DFT results

MgRh₅ (Cmmm, orthorhombic) by r2SCAN -> ħω_p 4.64 eV, vF,rms 3.02 ×10⁵ m/s, ρ0λ product 7.68 ×10⁻¹⁶ Ω m², minimum plasma energy ħω_p 3.47 eV, ħω_p (max) 5.31 eV, resistivity × MFP along the best axis 5.83 ×10⁻¹⁶ Ω m²
Ba₄YCuW₂O₁₂ (P4/mmm, tetragonal) by r2SCAN -> Ba 5p PDOS per atom integrated over occupied states 5.9, barium 5p band centre (filled states only, valence band top at zero) -13.40 eV, Y 4d PDOS per atom integrated over occupied states 1.2, yttrium 4d band centre (filled states only, valence band top at zero) -5.38 eV, Cu 3d PDOS per atom integrated over occupied states 9.8, copper 3d band centre (filled states only, valence band top at zero) -0.78 eV
La₂YSb₃ (P3̄m1, trigonal) by r²SCAN+rVV10 -> real part of the dielectric function at 633 nm 9.0, ε2 at 633 nm 10
HfCo₄Al (F4̄3m, cubic) by r2SCAN -> imaginary part of the dielectric constant due to interband transitions at 3 eV 18, imaginary part of the dielectric constant due to interband transitions at 5 eV 11
La3Sn2Ge2 (Immm) by r2SCAN -> g(EF) 0.46 per eV per atom
RhAu₃Zn₄ (P4/mmm, tetragonal) by r2SCAN -> ħω_p (intraband, unscreened) 6.86 eV, minimum Drude plasma frequency over polarization directions 5.79 eV, plasmonic figure of merit −ε′/ε″ at 633 nm 1.2, solar-weighted absorptance of an optically thick sample 24 %, luminous transmittance of a 10 nm thick film 32 %, spectral extent of optical hyperbolicity 0.00 eV
C₁₂H₈Ag₃N₃O₇ (P1̄, triclinic) by r²SCAN+rVV10 -> effective mass of electrons 4.20 mₑ
Rb₃Mn₂Cl₈ (C2/m, monoclinic) by r2SCAN -> average spin moment per Mn atom including induced moments 4.49 Bohr magnetons
CsNaNp₂Cl₈ (C2/m, monoclinic) by r²SCAN+rVV10 -> total magnetic moment per atom 0.67 μB/atom
Cs₃Dy₃HfS₈ (R3̄m, rhombohedral) by r²SCAN+rVV10 -> electron DOS effective mass 0.55 mₑ, effective density of states in the conduction band at 300 K 1e+19 cm^-3, energy offset of the second conduction band from the first 0.33 eV, hole effective mass 0.88 mₑ, DOS effective mass m*_DOS (holes) 2.1 mₑ, hole effective density of states (Nv) at 300 K 7.5e+19 cm^-3
CdNpI₆ (P3̄1m, trigonal) by r²SCAN+rVV10 -> energy separation to the next valence band of the same spin 0.02 eV
BaNiSn₂Ge (I4mm, tetragonal) by r2SCAN -> imaginary part of the dielectric constant due to interband transitions at 0.5 eV 72, imaginary part of the dielectric constant due to interband transitions at 0.75 eV 38, imaginary part of the dielectric constant due to interband transitions at 1 eV 26, imaginary part of the dielectric constant due to interband transitions at 1.25 eV 20, imaginary part of the dielectric constant due to interband transitions at 1.5 eV 25, imaginary part of the dielectric constant due to interband transitions at 2 eV 24
starkeyite (MgSO₄·4H₂O) by r²SCAN+rVV10 -> magnitude of the S quadrupole coupling constant 1.54 MHz, highest S NQR frequency 0.865 MHz
Cs₂BeCrS₄ (Fddd, orthorhombic) by r²SCAN+rVV10 -> Cs 5p PDOS per atom integrated over occupied states 6.0, cesium 5p band centre (filled states only, valence band top at zero) -8.25 eV, Cr 3d PDOS per atom integrated over occupied states 4.8, chromium 3d band centre (filled states only, valence band top at zero) -2.64 eV, S 3p PDOS per atom integrated over occupied states 4.7, sulfur 3p band centre (filled states only, valence band top at zero) -2.56 eV
C6H8FeKN3O10 (P2/c) by r²SCAN+U+rVV10 -> E_form -0.97 eV atom⁻¹
KLiSrBr₄ (P2₁/m, monoclinic) by r²SCAN+rVV10 -> average QTAIM atomic volume of K 22.5 Å³, average QTAIM atomic volume of Li 3.5 Å³, average QTAIM atomic volume of Sr 19.8 Å³, average QTAIM atomic volume of Br 42.0 Å³
KCoScCl₆ (C2, monoclinic) by r²SCAN+U+rVV10 -> K 3p PDOS per atom integrated over occupied states 6.0, potassium 3p band centre (filled states only, valence band top at zero) -11.33 eV, Co 3d PDOS per atom integrated over occupied states 7.2, cobalt 3d band centre (filled states only, valence band top at zero) -2.67 eV, Sc 3d PDOS per atom integrated over occupied states 1.5, Cl 3p PDOS per atom integrated over occupied states 5.6
La5Ge3N9 (Aea2) by r2SCAN -> formation energy relative to the convex hull 0.0 meV/atom, cohesive energy 5.45 eV atom⁻¹, theoretical density 6.59 g/cm3
SrIn₃Sn (Cmcm, orthorhombic) by r2SCAN (remark: elastically unstable) -> theoretical density 6.04 g/cm3
bcc Ag by r2SCAN -> absorption cross section per unit volume of a small sphere in water from 400 to 700 nm 55 μm²/μm³, absorption cross section per unit volume of a small sphere in water from 700 to 1350 nm 0.36 μm²/μm³
LaMgGa₃ (Cmcm, orthorhombic) by r2SCAN -> magnitude of the Mg quadrupole coupling constant 7.55 MHz, highest Mg NQR frequency 2.23 MHz
Ti₆Nb₃Zn (P2₁/m, monoclinic) by r2SCAN -> total magnetic moment per atom 0.00 μB/atom
CuZn₂Ga (P4/mmm, tetragonal) by r2SCAN -> magnitude of the Zn quadrupole coupling constant 12.0 MHz, highest Zn NQR frequency 3.59 MHz, principal EFG component Vzz at the Ga site -7.77 ×10²¹ V/m², asymmetry parameter of the electric field gradient at Ga 0.00, magnitude of the Ga quadrupole coupling constant 32.1 MHz, highest Ga NQR frequency 16.1 MHz
Yb₂AlSbO₆ (I4/m, tetragonal) by r2SCAN -> volume 11.3 Å³/atom
Fe2O(BO3) (P21/c) by HSE06 -> computed energy gap 1.39 eV
Li₂CaOsO₆ (P2₁/c, monoclinic) by r²SCAN shifted to the HSE06 gap -> long-wavelength refractive index 2.67, ε_inf 7.11, real part of the complex refractive index at 589 nm 3.28, birefringence Δn at long wavelengths 0.158, double refraction for 589 nm light 0.308, optical absorption edge at 1 μm⁻¹ (direct transitions only) 2.33 eV
LaRuGe₂ (P2₁/m, monoclinic) by r2SCAN -> shear modulus G 51.6 GPa, Young modulus 134 GPa, Poisson's coefficient ν 0.30, theoretical density 7.74 g/cm3, bulk modulus 109 GPa, Ranganathan–Ostoja-Starzewski anisotropy index 0.37
NbMo (Cmmm, orthorhombic) by r2SCAN -> imaginary part of the dielectric constant due to interband transitions at 0.5 eV 55, imaginary part of the dielectric constant due to interband transitions at 0.75 eV 40, imaginary part of the dielectric constant due to interband transitions at 1 eV 33, imaginary part of the dielectric constant due to interband transitions at 1.25 eV 31, imaginary part of the dielectric constant due to interband transitions at 1.5 eV 31, imaginary part of the dielectric constant due to interband transitions at 2 eV 28
PdPt9Zn2 (P4/mmm) by r2SCAN -> palladium 4d density of states at the Fermi energy per eV per palladium atom 0.69, platinum 5d density of states at the Fermi energy per eV per platinum atom 0.87, zinc 3d density of states at the Fermi energy per eV per zinc atom 0.009
Ca₆MoO₈ (I4/mmm, tetragonal) by r²SCAN+U -> in-plane (ab) hole effective mass 38 mₑ
K₄Ti₂(O₂)₂F₈·H₂O (C2/c, monoclinic) by r2SCAN -> magnitude of the H quadrupole coupling constant 0.265 MHz, highest H NQR frequency 0.205 MHz
Rb₃Tm₂ScTe₆ (C2/m, monoclinic) by r²SCAN+rVV10 shifted to the HSE06 gap -> long-wavelength refractive index 2.48, ε_inf 6.16, real part of the complex refractive index at 589 nm 2.77, birefringence Δn at long wavelengths 0.163, double refraction for 589 nm light 0.300, optical absorption edge at 1 μm⁻¹ (direct transitions only) 2.62 eV